DFT results

At the r2SCAN+rVV10 level, the reaction O-H* + Ru(EtCp)2 → O-Ru(EtCp)* + EtCpH (Ru(EtCp)2 = bis(ethylcyclopentadienyl)ruthenium) at a full inhibitor layer of 1,3-dimethylimidazol-2-ylidene (bound by IMe + H* → C5H9N2*; 0.7 per nm²) on amorphous SiO₂ film surface with an areal OH density of 4.1/nm² (supercell area of 1.45 nm²) (remark: not checked against measurements; one patch of a glass that a learned potential made; the slab has a lower form) shows a transition-state energy referenced to the reactants at infinite separation of 1.05 eV, a reaction barrier from the adsorbed state of 2.06 eV, a reaction energy from the separated reactants to the adsorbed products of 0.09 eV and a reaction energy between isolated reactants and isolated products of 1.98 eV.
According to r2SCAN+rVV10, the reaction [C6H15O3Si]* + RuCp2 → C5H5* + [C6H15O3Si]Ru(C5H5)* (RuCp2 = bis(cyclopentadienyl)ruthenium) at a full inhibitor layer of trimethoxy(propyl)silane (bound by Si(nPr)(OMe)3 → SiC6H15O3* + ½ H2; 1.9 per nm²) on Ru(0001) (clean surface) (supercell area of 1.57 nm²) (remark: not checked against measurements; a structure isn't fully relaxed; from a constrained structure, not a true saddle) has a transition-state energy referenced to the reactants at infinite separation of 3.91 eV and a reaction barrier from the adsorbed state of 4.64 eV.
According to HSE06-D3(BJ)//r2SCAN+rVV10, the reaction [C2H3O2]* + WCl5 → Cl* + [C2H3O2]WCl4 at a full inhibitor layer of acetic acid (bound by AcOH + NH2* → C2H3O2* + NH3; 4.3 per nm²) on amorphous Si3N4 with 4.3 NH2 and 4.3 NH per nm² (1.16 nm² cell) (remark: not checked against measurements; its edge-sharing tetrahedra may be unusually reactive; one patch of a glass that a learned potential made; the slab has a lower form) has a transition-state energy referenced to the reactants at infinite separation of 0.23 eV, a reaction barrier from the adsorbed state of 1.27 eV and a reaction energy between isolated reactants and isolated products of -0.06 eV.
At the optB88-vdW//r2SCAN+rVV10 level, the reaction HfCp(NMe2)3 → C11H22HfN3* + H* (by C-H scission; HfCp(NMe2)3 = (cyclopentadienyl)tris(dimethylamido)hafnium) at a full inhibitor layer of butanal (bound by butanal → C4H7O* + ½ H2; 4.0 per nm²), less one molecule per cell, on bare W(110) (1.48 nm² cell) (remark: not checked against measurements) shows a transition-state energy referenced to the reactants at infinite separation of -0.45 eV, a reaction barrier from the adsorbed state of 0.70 eV and an E_TS(inhibited) − E_TS(uninhibited), each at its best site of 2.07 eV.